Calculated properties

According to r2SCAN+rVV10, MgZn4S5 (space group Cmc21) has a lattice thermal conductivity along the a axis at 300 K from the Boltzmann transport equation with r2SCAN of 14.32 W/m·K, a r2SCAN lattice thermal conductivity κL in the b direction at 300 K from the phonon Boltzmann equation of 17.32 W/m·K, a lattice contribution to the c-axis thermal conductivity at 300 K from Boltzmann transport theory at the r2SCAN level of 18.88 W/m·K, a κ-weighted median phonon MFP (r2SCAN, BTE, 300 K) of 283.5 nm, an average LTC at 300 K excluding isotope scattering, from r2SCAN Boltzmann transport calculations of 17.45 W/m·K and a four-phonon contribution to the total scattering rate of heat-carrying phonons at 300 K (BTE, r2SCAN) of 13.5 %.
According to DFT-r2SCAN, MgO has a lattice thermal conductivity along the a axis at 300 K from the Boltzmann transport equation with r2SCAN of 58.11 W/m·K, a r2SCAN lattice thermal conductivity κL in the b direction at 300 K from the phonon Boltzmann equation of 58.11 W/m·K, a lattice contribution to the c-axis thermal conductivity at 300 K from Boltzmann transport theory at the r2SCAN level of 58.11 W/m·K, a κ-weighted median phonon MFP (r2SCAN, BTE, 300 K) of 42.9 nm, an average LTC at 300 K excluding isotope scattering, from r2SCAN Boltzmann transport calculations of 66.25 W/m·K and a four-phonon contribution to the total scattering rate of heat-carrying phonons at 300 K (BTE, r2SCAN) of 10.0 %. When it is measured, the thermal conductivity is 38 W/(m K) (ceramic, 298 K).